* Al3AsP2 (P3m1), uniaxially strained by +0.75% along [1-100]: DFT (r2SCAN) strain energy 0.484 meV/atom, σ (uniaxial, tension positive) 0.984 GPa
* post-perovskite MgGeO3 (Cmcm), +2% biaxial strain in the (010) plane, other dimensions held: DFT-PBEsol strain energy 10.43 meV/atom, mean in-plane stress σ∥ (positive = tensile) 8.661 GPa